First-principles data

crystal & space group & case & method & result \\
\hline
monoclinic Y2Ti2Ga2B & C2/m, monoclinic & - & MACE-MPA-0 (machine-learned potential) & bulk modulus B0 57 GPa \\
monoclinic Sc6Se5S & C2/m, monoclinic & neutral interstitial sulfur (S_i), 36-site supercell, all Δμ = 0 relative to the elemental phases & DFT (r2SCAN) & formation energy E_f 1.90 eV \\